Calculated properties

optB88-vdW//rev-vdW-DF2 predicts that the reaction Al(MeCp)Cl2* → Al(MeCp)Cl* + Cl* on Al-terminated D023-ZrAl3(110) (remark: the same calculation in rev-vdW-DF2 missed its lab check) has an activation barrier from the adsorbed reactant of 0.07 eV and an energy of the transition state relative to the gas-phase reactant of -2.33 eV.

r2SCAN+rVV10//rev-vdW-DF2 predicts that the reaction Sc(Me-amd)(Cp)* → Sc(Cp)* + Me-amd* on Sc/Si-terminated ScSi(010) (axes c < a < b) (Me-amd: N,N'-dimethylacetamidinate) (remark: the same calculation in rev-vdW-DF2 missed its lab check) has an activation barrier from the adsorbed reactant of 1.85 eV.

rev-vdW-DF2 predicts that the loss of one H atom from adsorbed HCOOH to the Mo(321) surface, leaving HCOO* and H*, at a CO precoverage of 9.0 per nm² (1.11 nm² of surface per periodic cell) (remark: this method missed its lab check on clean surfaces' barriers; the surface itself rearranges; the layer has a lower arrangement that the search missed; the search may have missed a lower arrangement of the layer) has an activation barrier from the adsorbed reactant of 0.78 eV.

rev-vdW-DF2 predicts that dissociation of adsorbed SiH3N(CH3)2 into SiH2N(CH3)2* and H* on Si-terminated WSi2(112) (tetragonal phase) bearing 4.8 CH3 per nm² (1.24 nm² of surface per periodic cell) (remark: this method missed its lab check on clean surfaces' barriers; the surface itself rearranges) has an activation barrier from the adsorbed reactant of 1.39 eV and an energy of the transition state relative to the gas-phase reactant of 1.08 eV.

r2SCAN+rVV10//rev-vdW-DF2 gives the elementary step Al(N(CH3)2)(C5H5)* -> Al(N(CH3)2)* + C5H5* over Al-terminated Ni2Al3(10-11) (remark: the same calculation in rev-vdW-DF2 missed its lab check) an activation barrier from the adsorbed reactant of 0.70 eV.

rev-vdW-DF2 gives the surface step Zn(C2H5)(acac)* → Zn(C2H5)* + acac* on the Pt(111) surface (acac: acetylacetonate) (remark: this method missed its lab check; a bond is so stretched that an adsorbate may be little more than its pieces; a pose with a barely broken bond is lower) an activation barrier from the adsorbed reactant of 0.63 eV.

optB88-vdW//rev-vdW-DF2 predicts that the reaction Ru(CH2CHCHCH2)(PhEt)* → Ru(PhEt)* + CH2CHCHCH2* on Ru(10-15) precovered with 5.9 O per nm² (1.69 nm² cell, PhEt: ethylbenzene) (remark: the same calculation in rev-vdW-DF2 missed its lab check on clean surfaces' barriers; the layer rearranges into a higher form than its reference, and a lower one may exist; the search may have missed a lower arrangement of the layer) has an activation barrier from the adsorbed reactant of 0.03 eV and an energy of the transition state relative to the gas-phase reactant of -2.94 eV.

RPBE//rev-vdW-DF2 gives the reaction RhCp(CO)2* → Rh(CO)2* + (Cp)* on Rh(111) precovered with 7.6 CO per nm² (1.57 nm² of surface per periodic cell) (remark: DFT didn't follow the whole path) an activation barrier from the adsorbed reactant of 2.44 eV and an energy of the transition state relative to the gas-phase reactant of 2.38 eV.